Computed values

unsaturated bond on a Ge atom bonded to three O atoms, close to the interface of GeO₂ on Ge(110), depth 2.0 Å from interface 2 into amorphous GeO₂, E_F at VBM(Ge), relative to gas-phase H₂ molecules; hybrid DFT (HSE06) (remark: one site in one model; not checked against measurements); defect formation energy from the H-passivated site, charge state +1: 1.19 eV; defect formation energy from the H-passivated site, charge state 0: 1.16 eV; defect formation energy from the H-passivated site, charge state -1: 1.74 eV